We ran optPBE-vdW on a sheet of CrMnSe4 (P2/m) (2 layers) and found that its magnetic moment is 0.86 μB per atom. We ran r²SCAN+rVV10 on the CoCuAl (100) surface (No. 11) (slab thickness = 3.8 Å) and found that its magnetic moment is 0.55 μB per atom. When a (110)-oriented film of Ir4Co5 (approximately 11 Å thick, {100} in cubic notation, with nickel replacing the outermost cobalt) is calculated with HSE06, the magnetic moment is 1.13 μB per atom. When the NaCrSe2 (11-20) surface (No. 160) (slab thickness = 9.3 Å) is calculated with HSE03, the magnetic moment is 0.75 μB per atom.